hydroxylated α-Al2O3(0001) slab bearing 15.3 bridging OH per square nanometer of surface, band of the bend of CH bonded to two C and Ru (mixed with the wag of CH2 bonded to two C; the 3rd highest in wavenumber of 7 such; one mode per cell) at the reacting site after the step Ru(chd)(CO)3 → Ru(chd)(CO)2* + CO (chd = 1,3-cyclohexadiene), 1.4 nm² per periodic cell | r2SCAN+rVV10 (remark: the product may have lower forms) | contrib. of named motion to band 69 %
bare Ru(0001), band of the rock of CH2 bonded to C and Zn (one mode per cell) at the reacting site after the step ZnEt2 → ZnEt* + Et*, 1.0 nm² cell | r2SCAN+rVV10 (remark: the product may have lower forms) | contrib. of named motion to band 74 %
SiO2(101) (α-cristobalite, 4.9 single silanols/nm²), band of the bend of OH bonded to Si (2 modes per cell) at the reacting site before the step Y-O-H* + HfCl4 → Y-O-HfCl3* + HCl (earlier: YCp3 binds at O-H and loses Cp as CpH, then H2O replaces the grafted group's Cp with OH, releasing CpH (twice)), 1.6 nm² per periodic cell | r2SCAN+rVV10 (remark: one OH had gained or lost an atom beforehand, which the equation doesn't show; noisy force constants) | contrib. of named motion to band 63 %
4H-SiC(0001), with one OH on each top Si atom, band of the torsion of OH bonded to Si (one mode per cell) at the reacting site after the step O-H* + Hf(NMe2)4 → O-Hf(NMe2)3* + HNMe2, 1.0 nm² cell | r2SCAN+rVV10 (remark: an idealized termination; the product may have lower forms) | contrib. of named motion to band 60 %
β-Si3N4(0001) with 6.0 NH2/nm² and 6.0 NH/nm², band of the rock of NH2 bonded to Si (the 2nd highest in wavenumber of 3 such; one mode per cell) at the reacting site after the step N-H* + Hf(NEtMe)4 → N-Hf(NEtMe)3* + HNEtMe, 1.5 nm² per periodic cell | r2SCAN+rVV10 (remark: the product may have lower forms) | contrib. of named motion to band 74 %
bare aluminum (111) substrate, band of the umbrella of CH3 bonded to N (mixed with the antisymmetric deformation of CH3 bonded to N; 9 modes per cell) at the reacting site after the step Hf(NMe2)4 → Hf(NMe2)3* + NMe2*, 1.1 nm² per periodic cell | r2SCAN+rVV10 (remark: the product may have lower forms) | contrib. of named motion to band 79 %
bare iridium (111) substrate, band of the rock of CH3 bonded to N (the 2nd highest in wavenumber of 4 such; one mode per cell) at the reacting site after the step Hf(NMe2)4 → Hf(NMe2)3* + NMe2*, 1.0 nm² per periodic cell | r2SCAN+rVV10 (remark: the product may have lower forms) | contrib. of named motion to band 76 %